| crystal | system | functional | remark | relative enthalpy at 298 K (vs. separated reactants) [kJ/mol] |
|---|---|---|---|---|
| reactant complex of the gas-phase oxidative addition Ru(dmbd)(CO)2 + HCl → RuH(dmbd)Cl(CO)2 | singlet; dmbd: 2,3-dimethylbutadiene | ωB97M-V//ωB97X-D3(BJ) | not checked against measurements | -45.2 |
| reactant complex of the gas-phase protolysis Ti(N(CH3)2)4 + HCOOH → Ti(N(CH3)2)3(HCOO) + HN(CH3)2 | in the singlet electronic state | r²SCAN-D4//ωB97X-D3(BJ) | not checked against measurements | -53.5 |
| reactant-side complex (gas-phase ligand exchange, NbBr$_{5}$ + AlH(CH$_{3}$)$_{2}$ → NbHBr$_{4}$ + Al(CH$_{3}$)$_{2}$Br) | in the singlet electronic state | r²SCAN-D4//ωB97X-D3(BJ) | not checked against measurements | -32.4 |
| intermediate of the gas-phase reaction Mo(MeCp)(CO)2(NO) + Si(NH2)4 → Mo(NH2)(CO)2(NO) + Si(NH2)3(cyclo[C(CH3)CHCHCHCH]) | singlet, with both the old and the new bonds; second reactant: a molecular model of an amino group; surface modeled: silicon nitride | PW6B95-D3(BJ)//ωB97X-D3(BJ) | not checked against measurements | 126.2 |
| reactant complex of the gas-phase protolysis Ir(MeCp)(chd) + HCOOH → Ir(HCOO)(chd) + MeCpH | singlet; MeCpH: 1-methylcyclopentadiene, chd: 1,3-cyclohexadiene | r²SCAN-D4//ωB97X-D3(BJ) | not checked against measurements | -31.9 |
| the reactant complex of the gas-phase reaction Si(CH3)3(N(CH3)2) + Si(OH)(OSiH3)3 → Si(OH)(CH3)3 + Si(OSiH3)3(N(CH3)2) | singlet; second reactant: a molecular model of a lone silanol; surface modeled: silica | ωB97M-V//ωB97X-D3(BJ) | not checked against measurements | -50.5 |
| entrance-channel complex of the gas-phase MoOF$_{4}$ + SiCl(OSiH$_{3}$)$_{3}$ → MoOClF$_{3}$ + SiF(OSiH$_{3}$)$_{3}$ reaction | singlet; second reactant: a molecular model of a chloride; surface modeled: silica | r²SCAN-D4//ωB97X-D3(BJ) | not checked against measurements | -47.8 |
| reactant complex of the gas-phase oxidative addition Mo(CH2CHCH2)Cp(CO) + H2O → MoH(CH2CHCH2)Cp(OH)(CO) | in the singlet electronic state | ωB97M-V//ωB97X-D3(BJ) | not checked against measurements | -74.1 |
| entrance-channel complex of the gas-phase AlF$_{3}$ + HCl → AlClF$_{2}$ + HF protolysis | in the singlet electronic state | PW6B95-D3(BJ)//ωB97X-D3(BJ) | not checked against measurements | -48.6 |
| product complex (PC) for the silylation ZrCl$_{4}$(g) + SiH$_{2}$Cl$_{2}$(g) → Zr(SiHCl$_{2}$)Cl$_{3}$(g) + HCl(g) | in the singlet electronic state | ωB97M-V//ωB97X-D3(BJ) | not checked against measurements | 155.9 |
| post-reactive complex for NbI$_{5}$ + Zn(C$_{2}$H$_{5}$)$_{2}$ → Nb(C$_{2}$H$_{5}$)I$_{4}$ + Zn(C$_{2}$H$_{5}$)I (ligand exchange, gas phase) | in the singlet electronic state | r²SCAN-D4//ωB97X-D3(BJ) | not checked against measurements | -106.7 |
| reactant complex of the gas-phase reaction HfCpCl3 + Si(OOH)(OSiH3)3 → Hf(OOSi(OSiH3)3)CpCl2 + HCl | singlet; second reactant: a molecular model of a hydroperoxide; surface modeled: silica | ωB97M-V//ωB97X-D3(BJ) | not checked against measurements | -60.2 |